Calculated properties

[MACE-MPA-0 (machine-learned potential)] Cd6S3SeTe2 (space group Pmm2): frequency of the lowest Γ-point optical mode (negative values denote imaginary frequencies) = 26.72 1/cm
[GGA-PBEsol] Zn4SSe2Te (space group P3m1): frequency of the lowest Γ-point optical mode (negative values denote imaginary frequencies) = 36.07 1/cm
[r²SCAN] Ba3MgNb2O9 (space group P-3m1): frequency of the lowest Γ-point optical mode (negative values denote imaginary frequencies) = 99.16 1/cm
[rigid-ion Morse (force field)] cubic SrZrO3 (space group Pm-3m), at 1.5 GPa: frequency of the lowest Γ-point optical mode (negative values denote imaginary frequencies) = 96.04 1/cm